* cubic ErHg in Pm-3m, cubic, (111) slab: r²SCAN surface energy σ 1.18 J m-2